Simulation summary

formula & case & method & remark & quadrupole coupling C_Q of ⁷¹Ga [MHz] \\
\hline
InGaZnO$_4$ (amorphous) & Ga atom (bonded to 4 O; 3.03 Å from the defect) at interstitial H (charge -1; as H on metal; nearest metals In at 1.8 Å, In at 2.0 Å, Ga at 3.0 Å, Ga at 3.0 Å and In at 3.1 Å) & LAK on r2SCAN geometries & such values missed their lab check; a learned potential made the glass; usually not the lowest form at this charge; includes a lasting rearrangement of the glass & 16.3 \\
amorphous oxide with a metal composition of In:Ga:Zn = 1:3:2 & Ga atom (bonded to 4 O; 3.50 Å from the defect) at an O vacancy holding one H (charge +1; as H on metal; the missing O was bonded to 1 In, 1 Ga and 2 Zn; nearest metals Ga at 1.7 Å, Zn at 2.1 Å, Zn at 2.3 Å, In at 2.8 Å and Ga at 3.5 Å) & HSE06 on r2SCAN geometries & such values missed their lab check; a learned potential made the glass; the sign means little, as η is near 1 & 14.0 \\